* orthorhombic CZSiS, ε = +2.25% along [001], all other strain components zero: GW (G0W0 from r2SCAN) theoretical band gap 2.16 eV; vs experimental value: unstrained Cu2ZnSiS4 (orthorhombic, wurtzite-derived, Pmn21): band gap 3.25 eV
* ordered BeSe0.5Te0.5 (space group I-42d): r2SCAN+D3(BJ) direction-averaged hole mass m_h (harmonic mean) 0.420 m_0
* Cs3RbC4N4 (space group Fmm2): PBEsol VRH shear modulus G 3.14 GPa, E_VRH 8.72 GPa, mixing enthalpy with respect to Pmmn RbCN and Pmmn CsCN 0.468 meV/atom, ν (Hill average) 0.390, longitudinal wave velocity of the polycrystalline aggregate 2.487 km/s, polycrystalline transverse sound velocity 1.057 km/s
* In3Li (space group Pm-3m): HSE06 (remark: doubtful: differences from other cells or methods may come from unequal k-meshes, smearings or other settings) density of states N(E) averaged over approximately E_F ± 0.2 eV 0.407 states/eV per atom, Fermi velocity averaged over the Fermi surface 11.29 10⁵ m/s